crystal, symmetry, system, functional, net spin on all the Ga atoms [electrons], net spin on all the In atoms [electrons], net spin on all the O atoms [electrons], net spin on all the Tc atoms [electrons], net spin on all the Zn atoms [electrons]
InGaZnO4, P2/m, "Tc on Ga's site, Ga and Zn ordered in rows, charge +2, spin 1, about Cs symmetry", r²SCAN on HSE06 geometries, 0.01, 0.01, 0.52, 1.44, 0.01